HSE06 gives PdRbCsSe$_2$ (Imm2) a calculated bandgap energy of 1.82 eV.
r2SCAN predicts that In$_3$Au$_6$Cu (R$\bar{3}$) has a product of resistivity and electron mean free path along the least favourable axis of 14.9 ×10⁻¹⁶ Ω m².